Calculated properties

1. Y5IrIn4 (P4/mmm): r2SCAN electrons per atom (filled shells, Y 4d) 2.1, band centre from the Fermi level (filled shells, Y 4d) -2.20 eV, electrons per atom (filled shells, Ir 5d) 8.1, band centre from the Fermi level (filled shells, Ir 5d) -2.71 eV, electrons per atom (filled shells, In 5s) 1.2, band centre from the Fermi level (filled shells, In 5s) -5.82 eV
2. SrCo4Ga8 (I4/mmm): r2SCAN electrons per atom (filled shells, Co 3d) 7.8, band centre from the Fermi level (filled shells, Co 3d) -2.45 eV, electrons per atom (filled shells, Ga 4s) 1.1, band centre from the Fermi level (filled shells, Ga 4s) -6.91 eV, electrons per atom (filled shells, Ga 4p) 2.3, band centre from the Fermi level (filled shells, Ga 4p) -4.16 eV